Calculated properties

crystal & system & theory & remark & result \\
\hline
free-standing ZrO2 slab (parent phase: antipolar orthorhombic Pbca, orientation: (010), cation layers: 5) & hkl relative to a 10.1 Å × 5.3 Å × 5.1 Å cell, unpassivated & PBEsol on r²SCAN+rVV10 geometries & not checked against measurements & surface energy (mean of both faces) 1.58 J/m²; energy relative to the bulk monoclinic (P21/c) phase 545.2 meV per cation; energy of the crystal that it was cut from relative to the bulk monoclinic (P21/c) phase 41.0 meV per cation; magnitude of the difference between its faces' vacuum levels 0.00 eV \\
m-Hf0.5Zr0.5O2 (010) slab in vacuum (P21/c, 6 cation layers) & Hf and Zr on alternating planes, each surface covered with 3 H2O per 27 Å² cell & r²SCAN+rVV10 & this method missed its lab check & surface energy (mean of both faces, relative to the crystal and free H2O at 0 K) -0.60 J/m²; energy change from the bare film (per H2O taken up, negative if favorable) -1.263 eV \\
a free-standing (010) film of 8 cation layers cut from polar orthorhombic (Pca21) HfO2 & polar axis c, with 2 H2O taken up on each face per 26 Å² cell & HSE06 on r²SCAN+rVV10 geometries & the same calculation in r2SCAN+rVV10 missed its lab check & surface energy (mean of both faces, relative to the crystal and free H2O at 0 K) -0.07 J/m²; energy change from the bare film (per H2O taken up, negative if favorable) -1.643 eV \\
suspended 4-cation-layer-thick TiO2 membrane cut parallel to the (101) plane of anatase (I41/amd) & uncapped, lattice free to relax in plane, pre-relaxation areas & LDA on r²SCAN+rVV10 geometries & not checked against measurements & surface energy (mean of both faces) 0.75 J/m²; magnitude of the difference between its faces' vacuum levels 0.00 eV \\